Ir(111) with one fcc-bound O atom per four top-layer Ir atoms (2×2 periodicity), Cl atom (bonded to Zr; one of 2 alike) of intact adsorbed ZrCl4, coverage 0.98 per nm²
functional: r²SCAN on r²SCAN+rVV10 geometries
ground-state q_Bader(Cl): -0.59 e
final-state partial charge on Cl from Bader analysis, including the charge of the core hole: 0.04 e
increase in the adsorbate's Bader electron population with the core hole (an overestimate of the charge transfer): 0.53
spread of the Cl 2p3/2 initial-state shifts across like atoms (highest minus lowest): 0.07 eV

fluorinated monoclinic HfO2(001), with 7.6 bridging F per nm², Cl atom (bonded to Mo, and to Hf of the surface) of intact adsorbed MoO2Cl2, coverage 0.95 per nm²
functional: r²SCAN on r²SCAN+rVV10 geometries
remark: one of several forms of this termination; the surface is metastable, as it has a lower form; partly dissociated, with a bond stretched by over 18%
ground-state q_Bader(Cl): -0.60 e
final-state partial charge on Cl from Bader analysis, including the charge of the core hole: 0.07 e
increase in the adsorbate's Bader electron population with the core hole (an overestimate of the charge transfer): 0.21

bare Mo(110), Cl atom (in Cl4Mo; bonded to Mo, and to Mo of the surface; one of 2 alike) of the adsorbed product of the step MoCl5 → MoCl4* + Cl*, coverage 0.89 per nm²
functional: r²SCAN on r²SCAN+rVV10 geometries
remark: the product may have lower forms
ground-state q_Bader(Cl): -0.61 e
final-state partial charge on Cl from Bader analysis, including the charge of the core hole: -0.06 e
increase in the adsorbate's Bader electron population with the core hole (an overestimate of the charge transfer): 0.68
spread of the Cl 2p3/2 initial-state shifts across like atoms (highest minus lowest): 0.05 eV

(0001) face of ruthenium with 25% of its hcp hollows filled by oxygen in a 2×2 superstructure, Cl atom (in a molecule with no bond to the surface; bonded to 2 F) of intact adsorbed ClF3, coverage 0.99 per nm²
functional: r²SCAN on r²SCAN+rVV10 geometries
remark: partly dissociated, with a bond stretched by over 18%; at best metastable, as a reacted form is lower; a charge-transfer final state, so the main line may lie higher
final-state partial charge on Cl from Bader analysis, including the charge of the core hole: 0.87 e
increase in the adsorbate's Bader electron population with the core hole (an overestimate of the charge transfer): 1.16

OH-terminated α-cristobalite SiO₂(101) bearing 4.9 single Si–OH groups per square nanometer, Cl atom (bonded to Al) of intact adsorbed AlCl3, coverage 0.61 per nm²
functional: r²SCAN on r²SCAN+rVV10 geometries
ground-state q_Bader(Cl): -0.80 e
final-state partial charge on Cl from Bader analysis, including the charge of the core hole: 0.05 e
increase in the adsorbate's Bader electron population with the core hole (an overestimate of the charge transfer): 0.06